- B4 zinc oxide, complex formed by Ga replacing Zn and interstitial H: PBE0 pairing energy (> 0 is attractive) for Ga(Zn)• + H(i)• → (Ga(Zn)–H(i))•• -0.53 eV
- 2H-copper scandium oxide, Sc-on-Cu antisite defect, Δμ at the growth limit of lowest defect ΔHf: r²SCAN with HSE06 band edges (remark: further charges may be stable) E_form at the VBM (q = +2) 1.56 eV, E_form at the VBM (q = +1) 3.59 eV, E_form at the VBM (q = 0) 6.08 eV, E_form at the VBM (q = -1) 8.82 eV, E_form at the VBM (q = -2) 11.64 eV, E_form at the VBM (q = -3) 14.74 eV
- 15R-zinc sulfide, Al replacing Zn, Wyck. 3a, frac. coords. 0 0 0.27, most defect-favoring growth limit: r²SCAN with HSE06 band edges (remark: further charges may be stable) defect formation energy at mid-gap -0.27 eV
- Ba3Sc(CO3)F7 (Cmcm), (010) slab, Sc-terminated, with 4 F and 2 Ba beneath, from the bulk band edges: HSE06 hybrid DFT conduction band minimum below the vacuum level -0.30 eV